Within r2SCAN+rVV10, the etch step (*O)3GeF + HCl(g) → (*O)2GeClF + *OH (HCl breaking the Ge-O back bond; Ge in place of the reacting Si atom) on hydroxylated α-cristobalite SiO2(101) (4.9 OH/nm², single silanols) (simulation cell of 1.63 nm²) (remark: charges from the smooth valence density) is found to have a QTAIM charge of the reacting O atom in the transition state of -1.43 e, a QTAIM charge of the reacting Ge atom in the transition state of 2.55 e, a QTAIM charge of the reacting Cl atom in the transition state of -0.62 e and a QTAIM charge of the reacting H atom in the transition state of 0.61 e.